Computed values

MoNiRu2 (P4/mmm) was studied in r²SCAN, where its CIELAB lightness L* equals 87, its a* value equals 1, its b* equals 0.00 and its chroma in the CIE L*a*b* colour space equals 1.
NiAsSe (Pca21) was studied in r²SCAN, where its ΔHf equals -0.31 eV per atom.
NaLiFe(PO4)F (Pnma) was studied in r²SCAN+U, where its NV (300 K) equals 6.5e+20 cm⁻³, its energy separation to the next valence band of the same spin equals 0.00 eV and its energy spacing ΔE between the α- and β-spin valence-band tops equals 0.27 eV.
Within r²SCAN, KNaSnF6 (Pna21) is found to have an avg. Bader charge (K) of 0.91 e, an avg. Bader charge (Na) of 0.91 e, an avg. Bader charge (Sn) of 2.83 e and an avg. Bader charge (F) of -0.78 e.